Li2ThTl2S4 (space group C2/m), Bi substituting for S (next to 1 Li), 1 in 16 by r2SCAN+rVV10 (remark: doubtful: it includes the strain energy of another functional's geometry) => substitution energy 3.7 eV